Simulation summary

DFT-r2SCAN gives La2Pt3AlSn4 (P-4m2) a ρλ along the worst axis of 33.9 ×10⁻¹⁶ Ω m².
DFT-r2SCAN gives Sr3Ag2Ga7 (No. 166) a number of electrons in occupied 4d states per Ag atom of 9.8, a centroid of the occupied Ag 4d PDOS (E_F = 0) of -5.30 eV, a number of electrons in occupied 4s states per Ga atom of 1.3, a centroid of the occupied Ga 4s PDOS (E_F = 0) of -6.05 eV, a number of electrons in occupied 4p states per Ga atom of 2.4 and a centroid of the occupied Ga 4p PDOS (E_F = 0) of -2.79 eV.
r2SCAN+rVV10 gives Ag2I2Cl5 (No. 12) a density of states at the Fermi level of 0.39 per eV per atom.
DFT-r2SCAN predicts that FeRuIr2 (Pmmm) has a formation enthalpy of -0.07 eV per atom.